ScInTe3 (Cmc21) by r²SCAN+rVV10 => phonon mean free path at 50% cumulative lattice thermal conductivity at 300 K (BTE, r2SCAN) 52.7 nm
Ga$_2$Mg$_2$S$_4$Se (P$\bar{3}$m1, No. 164) by r²SCAN+rVV10 => phonon mean free path at 50% cumulative lattice thermal conductivity at 300 K (BTE, r2SCAN) 43.0 nm, proportion of heat-carrying phonon scattering due to four-phonon interactions in an r2SCAN BTE calculation at 300 K 6.4 %
In$_2$PSb (R3m, No. 160) by r2SCAN meta-GGA => phonon mean free path at 50% cumulative lattice thermal conductivity at 300 K (BTE, r2SCAN) 183.4 nm, proportion of heat-carrying phonon scattering due to four-phonon interactions in an r2SCAN BTE calculation at 300 K 17.7 %, κ$_L$(isotopically pure)/κ$_L$(natural) − 1 (r2SCAN, 300 K) 0.47 %
As$_2$BaMn$_2$ (P$\bar{3}$m1, No. 164) by r2SCAN meta-GGA => phonon mean free path at 50% cumulative lattice thermal conductivity at 300 K (BTE, r2SCAN) 46.4 nm, proportion of heat-carrying phonon scattering due to four-phonon interactions in an r2SCAN BTE calculation at 300 K 5.6 %
PtSeY$_2$ (Cmcm, No. 63) by r2SCAN meta-GGA => phonon mean free path at 50% cumulative lattice thermal conductivity at 300 K (BTE, r2SCAN) 14.2 nm, 4-phonon to total scattering rate ratio τ$_{4ph}$⁻¹/τ$_{tot}$⁻¹ for heat-carrying modes at 300 K (r2SCAN) 9.4 %
Ba2MnTe3 (Pnma) by r²SCAN+rVV10 => phonon mean free path at 50% cumulative lattice thermal conductivity at 300 K (BTE, r2SCAN) 19.8 nm, proportion of heat-carrying phonon scattering due to four-phonon interactions in an r2SCAN BTE calculation at 300 K 8.4 %
IrLa$_2$O$_6$ (P2$_1$/c, No. 14) by r2SCAN meta-GGA => phonon mean free path at 50% cumulative lattice thermal conductivity at 300 K (BTE, r2SCAN) 37.1 nm, proportion of heat-carrying phonon scattering due to four-phonon interactions in an r2SCAN BTE calculation at 300 K 4.6 %
telluronevskite (Bi$_3$Se$_2$Te) by r²SCAN+rVV10 => phonon mean free path at 50% cumulative lattice thermal conductivity at 300 K (BTE, r2SCAN) 18.2 nm, proportion of heat-carrying phonon scattering due to four-phonon interactions in an r2SCAN BTE calculation at 300 K 9.5 %
CrLuMgS$_4$ (Imma, No. 74) by r2SCAN meta-GGA => phonon mean free path at 50% cumulative lattice thermal conductivity at 300 K (BTE, r2SCAN) 153.7 nm, proportion of heat-carrying phonon scattering due to four-phonon interactions in an r2SCAN BTE calculation at 300 K 7.2 %
Ag$_6$Fe$_2$Pb$_3$S$_{12}$Zn (I$\bar{4}$, No. 82) by r2SCAN meta-GGA => phonon mean free path at 50% cumulative lattice thermal conductivity at 300 K (BTE, r2SCAN) 24.9 nm, proportion of heat-carrying phonon scattering due to four-phonon interactions in an r2SCAN BTE calculation at 300 K 25.9 %
La5AuTe4 (I4/m) by r²SCAN+rVV10 => phonon mean free path at 50% cumulative lattice thermal conductivity at 300 K (BTE, r2SCAN) 39.9 nm, proportion of heat-carrying phonon scattering due to four-phonon interactions in an r2SCAN BTE calculation at 300 K 14.3 %
Ge5Te6 (R-3m) by r²SCAN+rVV10 => phonon mean free path at 50% cumulative lattice thermal conductivity at 300 K (BTE, r2SCAN) 10.1 nm, proportion of heat-carrying phonon scattering due to four-phonon interactions in an r2SCAN BTE calculation at 300 K 12.2 %
Sr2Sc2Ge2O (I4/mmm) by r2SCAN meta-GGA => phonon mean free path at 50% cumulative lattice thermal conductivity at 300 K (BTE, r2SCAN) 35.8 nm, proportion of heat-carrying phonon scattering due to four-phonon interactions in an r2SCAN BTE calculation at 300 K 7.5 %
B$_2$ClLaO$_4$ (P$\bar{1}$, No. 2) by r²SCAN+rVV10 => phonon mean free path at 50% cumulative lattice thermal conductivity at 300 K (BTE, r2SCAN) 6.6 nm, average lattice thermal conductivity κ$_L$ at 300 K without isotope scattering (Boltzmann transport equation, r2SCAN) 4.28 W m-1 K-1, proportion of heat-carrying phonon scattering due to four-phonon interactions in an r2SCAN BTE calculation at 300 K 11.0 %
Sn$_2$Te$_5$ (C2/m, No. 12) by r²SCAN+rVV10 => phonon mean free path at 50% cumulative lattice thermal conductivity at 300 K (BTE, r2SCAN) 10.1 nm, proportion of heat-carrying phonon scattering due to four-phonon interactions in an r2SCAN BTE calculation at 300 K 14.8 %
SrW4O12 (Im-3m) by r2SCAN meta-GGA => phonon mean free path at 50% cumulative lattice thermal conductivity at 300 K (BTE, r2SCAN) 34.7 nm, proportion of heat-carrying phonon scattering due to four-phonon interactions in an r2SCAN BTE calculation at 300 K 8.3 %